Compound & Space group & Case & Theory & Result \\
\hline
Mg3P2 & Ia-3 & (211) surface, ending in half a plane of Mg2P2 over MgP & DFT (r2SCAN) & mean surface energy 1.06 J/m²; filled surface states above valence top 0.94 eV; empty surface states below conduction bottom 0.31 eV; mean tensile surface stress averaged over directions -0.1 N/m \\
Cu8O7 & Cm & (100) surface, ending in O over O and Cu and, on the other side, ending in O over O and 4 Cu & DFT (r2SCAN) & mean surface energy 0.84 J/m²; mean tensile surface stress averaged over directions 0.1 N/m \\
tetragonal NiPt3 (001) & #123 & Pt termination above Ni and, on the other side, Pt termination above Pt and Ni & DFT (r2SCAN) & mean surface energy 1.93 J/m²; mean tensile surface stress averaged over directions 3.3 N/m \\
Ta6Fe7 & R-3m & (10-11) surface, ending in Ta over 2 Fe and, on the other side, ending in Ta over Fe & DFT (r2SCAN) & mean surface energy 2.95 J/m²; mean tensile surface stress averaged over directions 2.1 N/m \\
tetragonal Ti2V2GeSi (001) & #99 & Ti termination above Ge and, on the other side, Ti termination above Si & DFT (r2SCAN) & mean surface energy 2.20 J/m²; mean tensile surface stress averaged over directions -2.3 N/m \\
L21 Au2HfIn (111) & - & In termination above Au and, on the other side, Au termination above Hf & DFT (r2SCAN) & mean surface energy 1.01 J/m²; mean tensile surface stress averaged over directions 2.8 N/m \\
triclinic La8Cu3O16 (001) & #1 & Cu2O2 termination above 2 O and, on the other side, 2 O termination above 2 La & DFT (r2SCAN) & mean surface energy 0.91 J/m²; mean tensile surface stress averaged over directions 0.1 N/m \\
monoclinic Ag3SnP7 (010) & #11 & AgSnP termination above Ag and, on the other side, Ag termination above 2 P & DFT (r2SCAN) & mean surface energy 0.80 J/m²; empty surface states below conduction bottom 0.43 eV; mean tensile surface stress averaged over directions 0.0 N/m \\
rhombohedral NiCr3(SO4)6 (01-12) & #146 & O termination above half a plane of O and O and, on the other side, half a plane of O termination above O & DFT (r2SCAN) & mean surface energy 0.53 J/m²; mean tensile surface stress averaged over directions 0.7 N/m \\
orthorhombic NbRuB (100) & #51 & B termination above Nb and, on the other side, Ru termination above NbRuB & DFT (r2SCAN) & mean surface energy 3.00 J/m²; mean tensile surface stress averaged over directions 2.8 N/m \\
Cd2SnGeAs4 & I-4 & (001) surface, ending in half a plane of As over CdGe and, on the other side, ending in half a plane of As over CdSn & r²SCAN+rVV10 & mean surface energy 0.79 J/m²; mean tensile surface stress averaged over directions 1.0 N/m \\
tetragonal La2NiGa12 (100) & #125 & 4 Ga termination above 2 Ga and, on the other side, 2 Ga termination above La2NiGa4 & DFT (r2SCAN) & mean surface energy 1.04 J/m²; mean tensile surface stress averaged over directions 1.0 N/m \\